Within DFT-r2SCAN, TaCu₃Po₄ in #156 (remark: the magnetic order is undecided) is found to have a net magnetization of 0.05 μB/atom.